According to r2SCAN, monoclinic KAu(SO4)2 (space group C2/c) has a high-frequency dielectric constant of 3.19, a lattice contribution to the static dielectric constant of 2.77, a refr. index of 1.79, a birefringence magnitude of 0.502, a reflectivity below the band gap of 0.080 and an electronic dipole polarizability of 17.0 Å³ per formula unit.
According to HSE06, tetragonal Y2Be2GeO7 (space group P-42_1m) has a high-frequency dielectric constant of 3.40, a refr. index of 1.84, a birefringence magnitude of 0.036, a reflectivity below the band gap of 0.088 and an electronic dipole polarizability of 13.9 Å³ per formula unit.
According to HSE06, GaAlTeS (space group P3m1) has a high-frequency dielectric constant of 6.66, a refr. index of 2.58, a birefringence magnitude of 0.440, a reflectivity below the band gap of 0.195 and an electronic dipole polarizability of 16.3 Å³ per formula unit.
According to HSE06, CsFeBr4 (space group Pnma) has a high-frequency dielectric constant of 3.16, a refr. index of 1.78, a birefringence magnitude of 0.005, a reflectivity below the band gap of 0.078 and an electronic dipole polarizability of 22.0 Å³ per formula unit.
At the r2SCAN level, BaHf(BO3)2 (space group R-3c) shows a high-frequency dielectric constant of 3.19, a lattice contribution to the static dielectric constant of 8.65, a refr. index of 1.79, a birefringence magnitude of 0.129, a reflectivity below the band gap of 0.080 and an electronic dipole polarizability of 13.1 Å³ per formula unit.
At the HSE06 level, triclinic BaCu(SO4)2 (space group P-1) shows a high-frequency dielectric constant of 2.83, a refr. index of 1.68, a birefringence magnitude of 0.087, a reflectivity below the band gap of 0.065 and an electronic dipole polarizability of 13.8 Å³ per formula unit.
According to HSE06, La2O2(SeO3) (space group Pc) has a high-frequency dielectric constant of 3.48, a refr. index of 1.86, a birefringence magnitude of 0.044, a reflectivity below the band gap of 0.091 and an electronic dipole polarizability of 14.6 Å³ per formula unit.
At the HSE06 level, monoclinic Sr2DyMoO6 (space group P2_1/c) shows a high-frequency dielectric constant of 4.48, a refr. index of 2.12, a birefringence magnitude of 0.032, a reflectivity below the band gap of 0.128 and an electronic dipole polarizability of 17.8 Å³ per formula unit.
According to HSE06, monoclinic Ca2MgIrO6 (space group P2_1/c) has a high-frequency dielectric constant of 5.26, a refr. index of 2.29, a birefringence magnitude of 0.063, a reflectivity below the band gap of 0.154 and an electronic dipole polarizability of 16.1 Å³ per formula unit.
According to r2SCAN, tetragonal ZnGa2GeN4 (space group I-42m) has a high-frequency dielectric constant of 5.57, a lattice contribution to the static dielectric constant of 4.44, a refr. index of 2.36, a birefringence magnitude of 0.006, a reflectivity below the band gap of 0.164 and an electronic dipole polarizability of 13.1 Å³ per formula unit.
At the HSE06 level, monoclinic AgZn3(CO3)4 (space group C2) shows a high-frequency dielectric constant of 4.21, a refr. index of 2.05, a birefringence magnitude of 0.510, a reflectivity below the band gap of 0.119 and an electronic dipole polarizability of 25.1 Å³ per formula unit.
According to r2SCAN and r2SCAN+rVV10, rhombohedral CdAlSbS (space group R3m) has a high-frequency dielectric constant of 7.62, a lattice contribution to the static dielectric constant of 3.00, a refr. index of 2.76, a birefringence magnitude of 0.041, a reflectivity below the band gap of 0.219 and an electronic dipole polarizability of 17.7 Å³ per formula unit.
At the r2SCAN and r2SCAN+rVV10 level, orthorhombic BaLaAuS3 (space group Cmcm) shows a high-frequency dielectric constant of 6.39, a lattice contribution to the static dielectric constant of 12.3, a refr. index of 2.53, a birefringence magnitude of 0.197, a reflectivity below the band gap of 0.188 and an electronic dipole polarizability of 23.5 Å³ per formula unit.
At the HSE06 level, orthorhombic MoP2O8 (space group P2_12_12) shows a high-frequency dielectric constant of 2.87, a refr. index of 1.69, a birefringence magnitude of 0.072, a reflectivity below the band gap of 0.066 and an electronic dipole polarizability of 12.5 Å³ per formula unit.
According to HSE06, tetragonal MgHgS2 (space group P-4m2) has a high-frequency dielectric constant of 5.29, a refr. index of 2.30, a birefringence magnitude of 0.063, a reflectivity below the band gap of 0.155 and an electronic dipole polarizability of 13.6 Å³ per formula unit.
At the r2SCAN level, CuCo4InSe8 (space group F-43m) shows a high-frequency dielectric constant of 16.9, a lattice contribution to the static dielectric constant of 0.67, a refr. index of 4.11, a birefringence magnitude of 0.000, a reflectivity below the band gap of 0.371 and an electronic dipole polarizability of 53.5 Å³ per formula unit.
At the r2SCAN and r2SCAN+rVV10 level, tetragonal diindium tritelluride (In2Te3) (space group I4_1md) shows a high-frequency dielectric constant of 6.59, a lattice contribution to the static dielectric constant of 2.71, a refr. index of 2.57, a birefringence magnitude of 0.109, a reflectivity below the band gap of 0.193 and an electronic dipole polarizability of 31.4 Å³ per formula unit.
According to HSE06, triclinic C18H10Ca2CuO14 (space group P-1) has a high-frequency dielectric constant of 2.88, a refr. index of 1.70, a birefringence magnitude of 0.274, a reflectivity below the band gap of 0.067 and an electronic dipole polarizability of 41.8 Å³ per formula unit.
According to r2SCAN, BaSrO2 (space group R-3m) has a high-frequency dielectric constant of 3.74, a lattice contribution to the static dielectric constant of 25.0, a refr. index of 1.93, a birefringence magnitude of 0.002, a reflectivity below the band gap of 0.101 and an electronic dipole polarizability of 8.73 Å³ per formula unit.
According to r2SCAN, monoclinic LiYSiO4 (space group P2_1/c) has a high-frequency dielectric constant of 2.99, a lattice contribution to the static dielectric constant of 5.54, a refr. index of 1.73, a birefringence magnitude of 0.060, a reflectivity below the band gap of 0.072 and an electronic dipole polarizability of 7.90 Å³ per formula unit.
At the r2SCAN level, tetragonal magnesium germanium phosphide (MgGeP2) (space group P-4m2) shows a high-frequency dielectric constant of 8.89, a lattice contribution to the static dielectric constant of 2.32, a refr. index of 2.98, a birefringence magnitude of 0.155, a reflectivity below the band gap of 0.248 and an electronic dipole polarizability of 15.2 Å³ per formula unit.
According to HSE06, trigonal RbLiCrO4 (space group P31c) has a high-frequency dielectric constant of 2.63, a refr. index of 1.62, a birefringence magnitude of 0.005, a reflectivity below the band gap of 0.056 and an electronic dipole polarizability of 9.61 Å³ per formula unit.
At the r2SCAN and HSE06 level, CuZnP4O12 (space group C2/c) shows a high-frequency dielectric constant of 2.69, a lattice contribution to the static dielectric constant of 4.42, a refr. index of 1.64, a birefringence magnitude of 0.040, a reflectivity below the band gap of 0.059 and an electronic dipole polarizability of 18.1 Å³ per formula unit.
According to HSE06, orthorhombic Ag(O2)F (space group C222_1) has a high-frequency dielectric constant of 3.57, a refr. index of 1.89, a birefringence magnitude of 0.423, a reflectivity below the band gap of 0.095 and an electronic dipole polarizability of 6.36 Å³ per formula unit.
According to HSE06, orthorhombic Ca2ScAlSe5 (space group Cmc2_1) has a high-frequency dielectric constant of 6.03, a refr. index of 2.46, a birefringence magnitude of 0.052, a reflectivity below the band gap of 0.177 and an electronic dipole polarizability of 32.6 Å³ per formula unit.
At the HSE06 level, cubic TaRuAs (space group F-43m) shows a high-frequency dielectric constant of 16.4, a refr. index of 4.05, a birefringence magnitude of 0.000, a reflectivity below the band gap of 0.365 and an electronic dipole polarizability of 10.4 Å³ per formula unit.
According to HSE06, orthorhombic K2BiMoO4(PO4) (space group Ibca) has a high-frequency dielectric constant of 2.96, a refr. index of 1.72, a birefringence magnitude of 0.036, a reflectivity below the band gap of 0.070 and an electronic dipole polarizability of 20.5 Å³ per formula unit.
According to PBEsol+U, monoclinic Ba2V3O9 (space group P2_1) has a high-frequency dielectric constant of 4.15, a lattice contribution to the static dielectric constant of 9.92, a refr. index of 2.04, a birefringence magnitude of 0.122, a reflectivity below the band gap of 0.117 and an electronic dipole polarizability of 25.1 Å³ per formula unit.
At the r2SCAN level, tetragonal SrAg2S2 (space group I4_1/amd) shows a high-frequency dielectric constant of 5.73, a lattice contribution to the static dielectric constant of 6.39, a refr. index of 2.39, a birefringence magnitude of 0.006, a reflectivity below the band gap of 0.169 and an electronic dipole polarizability of 17.4 Å³ per formula unit.
At the HSE06 level, orthorhombic GaAlP2S8 (space group P222) shows a high-frequency dielectric constant of 3.84, a refr. index of 1.96, a birefringence magnitude of 0.153, a reflectivity below the band gap of 0.105 and an electronic dipole polarizability of 35.1 Å³ per formula unit.
According to HSE06, orthorhombic CdZn3Se4 (space group Amm2) has a high-frequency dielectric constant of 6.07, a refr. index of 2.46, a birefringence magnitude of 0.008, a reflectivity below the band gap of 0.179 and an electronic dipole polarizability of 28.6 Å³ per formula unit.
According to r2SCAN, cubic ZnHfF6 (space group Fm-3m) (remark: has imaginary modes) has a high-frequency dielectric constant of 2.07, a refr. index of 1.44, a birefringence magnitude of 0.000, a reflectivity below the band gap of 0.032, an electronic dipole polarizability of 8.13 Å³ per formula unit and an ωLO,max of 623 cm-1.